Calculations on the aqueous reaction CH3C(O)OOH + SiF2(OH)(CH3) → CH3COOH + SiF2(OH)(OCH3) (undissociated molecules at 1 mol/L in pure water, no explicit solvent) with DLPNO-CCSD(T)/CBS//B3LYP-D4 plus ωB97M-V/SMD solvation (remark: checked against only a few measurements) yield a change in Gibbs energy on reaction at 25 °C of -327.0 kJ/mol.